HSE run on gold aluminum sulfide (AuAlS2) in R-3m, #166 finished: calculated band gap = 2.43 eV